Computed values

Q: What does TPSS give for Ge₃SeTe₂ (No. 59)?
A: The calculated smallest direct gap is 0.551 eV.